Computed values

When Hf3SnO8 (space group Pmm2) (+1% uniaxial strain along [100]) is calculated with PBE, the energy relative to the unstrained cell is 0.586 meV/atom and the uniaxial stress, positive in tension is 1.727 GPa.
We ran SevenNet-l3i5 (machine-learned potential) on tetragonal Ba₂TiTaO₆ (space group P4/mmm) (-1% biaxial strain in the (001) plane) and found that its energy relative to the unstrained cell is 2.945 meV/atom and its mean in-plane stress, positive in tension is -3.502 GPa.
We ran rigid-ion Morse (force field) on cubic BaTiO₃ (space group Pm3̄m) (-1.2% biaxial strain in the (001) plane) and found that its energy relative to the unstrained cell is 2.494 meV/atom and its mean in-plane stress, positive in tension is -2.644 GPa.
We ran GFN1-xTB (tight binding) on trigonal Al₃P₂As (space group P3m1) (+2.4% biaxial strain in the (0001) plane) and found that its energy relative to the unstrained cell is 10.46 meV/atom and its mean in-plane stress, positive in tension is 3.116 GPa.
When orthorhombic WCr₂Si₆ (space group C222) (+2% biaxial strain in the (001) plane, other dimensions held) is calculated with MACE-MPA-0+D3(BJ) (machine-learned potential), the energy relative to the unstrained cell is 16.70 meV/atom and the mean in-plane stress, positive in tension is 10.38 GPa.
When Ru2Rh3Co3 (space group P3m1) (+3% biaxial strain in the (0001) plane) is calculated with PBEsol (remark: doubtful), the energy relative to the unstrained cell is 35.85 meV/atom.
We ran PBE on MnPt6Ni5 (space group P4/mmm) (+2% biaxial strain in the (001) plane, other dimensions held) (remark: doubtful) and found that its energy relative to the unstrained cell is 13.81 meV/atom.
We ran LDA on cassiterite (SnO₂) (+3% biaxial strain in the (001) plane, other dimensions held) (remark: doubtful) and found that its energy relative to the unstrained cell is 24.53 meV/atom.
We ran LDA on zinc-blende GaSb (-1.5% uniaxial strain along [111]) and found that its energy relative to the unstrained cell is 2.119 meV/atom and its uniaxial stress, positive in tension is -1.530 GPa.
When orthorhombic InGa₂PAs₂ (space group Imm2) (-3% biaxial strain in the (001) plane) is calculated with PET-OMAD-S+D3(BJ) (machine-learned potential), the energy relative to the unstrained cell is 12.66 meV/atom and the mean in-plane stress, positive in tension is -3.076 GPa.
We ran r²SCAN on orthorhombic SnSi₁₁ (space group C222) (-1.6% biaxial strain in the (001) plane) (remark: doubtful) and found that its energy relative to the unstrained cell is 6.246 meV/atom.
We ran r²SCAN on SnGeSi (space group Imm2) (+2% uniaxial strain along [100]) and found that its energy relative to the unstrained cell is 3.295 meV/atom and its uniaxial stress, positive in tension is 2.113 GPa.
We ran PET-MAD-S 1.6+D3(BJ) (machine-learned potential) on AlBN2 (space group P-4m2) (+1.2% shear strain between [100] and [001]) and found that its energy relative to the unstrained cell is 0.815 meV/atom and its shear stress is 2.733 GPa.
When LaScTa2O8 (space group Cm) (+1.5% uniaxial strain along [001]) is calculated with PBEsol, the energy relative to the unstrained cell is 1.003 meV/atom and the uniaxial stress, positive in tension is 1.817 GPa.
When In6GaP5As2 (space group I4mm) (+2.4% biaxial strain in the (001) plane) is calculated with PET-OMat-S (machine-learned potential), the energy relative to the unstrained cell is 9.924 meV/atom and the mean in-plane stress, positive in tension is 2.904 GPa.
We ran PET-MAD-S 1.6 (machine-learned potential) on tetragonal NiCu₂Zn (space group P4/mmm) (+2% biaxial strain in the (001) plane) and found that its energy relative to the unstrained cell is 4.966 meV/atom and its mean in-plane stress, positive in tension is 3.151 GPa.